Simulation summary

- monoclinic Ga2SeS in Pm, 2D sheet, 2 layers thick: r2SCAN+D3(BJ) cleaving energy 0.27 J m-2
- triclinic Zr3Hf2Se7Te3 in P1, As_Se defect (site 4 of 7), 1 in every 14 substituted: HSE06+D3(BJ) ΔE_sub 1.90 eV
- CaAgRhH6 in F-43m: r²SCAN lattice constant a 7.011 Å
- tetragonal SnAu8 in I4/mmm: MS-B86bl density of states N(E) averaged over approximately EF ± 0.4 eV 0.332 states/eV per atom